{"formula": "TiGe", "sg": "Pnma", "case": "constrained to the TiSi lattice", "xc": "hybrid DFT (HSE06)", "density of states within about 0.2 eV of the Fermi level [states/eV per atom]": 0.170}
{"formula": "CoPdP", "sg": "P4/nmm", "xc": "hybrid DFT (HSE06)", "remark": "doubtful: it includes the strain energy of another functional's geometry", "formation energy [eV per atom]": -0.53}
{"formula": "Sn₂Ge₃SeTe₄", "sg": "R3m", "xc": "TM", "hole mass (harmonic mean over directions) [m_e]": 0.357}
{"formula": "AcAgOSe", "sg": "P4/nmm", "xc": "DFT (r2SCAN)", "static dielectric constant": 19.5}
{"formula": "Al₃AgTi₂", "sg": "Cmmm", "case": "biaxially strained by -1.5% in the (010) plane", "xc": "PET-OMat-S (machine-learned potential)", "energy relative to the unstrained cell [meV/atom]": 3.877, "mean in-plane stress, positive in tension [GPa]": -2.809}
{"formula": "Al₂AgCuC₂O₂Cl₈", "sg": "P1", "xc": "MACE-MPA-0+D3(BJ) (machine-learned potential)", "shear modulus (Hill average) [GPa]": 3.98, "Young's modulus (Hill average) [GPa]": 10.16, "highest zone-centre vibration of the computed cell [cm⁻¹]": 2107, "Poisson's ratio (Hill average)": 0.276}
{"formula": "calcium dioxide", "sg": "C2/c", "case": "biaxially strained by -1.5% in the (001) plane", "xc": "DFT (PBEsol)", "volume [Å³ per atom]": 11.9}
{"formula": "Al₃InCd₂O₈", "sg": "R3̄m", "xc": "evGW0@r2SCAN", "calculated smallest direct gap [eV]": 4.104}
{"formula": "beta-gallium monosulfide", "case": "[11̄00], [112̄0] shear strain component = +3.38%", "xc": "PBEsol+D3", "energy relative to the unstrained cell [meV/atom]": 3.085, "shear stress [GPa]": 1.426}
{"formula": "Zr₃NbC₄", "sg": "Pmmm", "xc": "DFT (PBEsol)", "formation energy [eV per atom]": -0.87}
{"formula": "Sr₃Ra₃Se₂O₄", "sg": "P1̄", "case": "constrained to the Ra₃Sr₃S₂O₄ lattice", "xc": "DFT (PBEsol)", "remark": "without LO-TO splitting", "highest zone-center phonon frequency [cm⁻¹]": 387}
{"formula": "Na₂H₄O₂BrI", "sg": "Pmm2", "xc": "r2SCAN+D3(BJ)-ATM", "volume [Å³ per atom]": 17.0}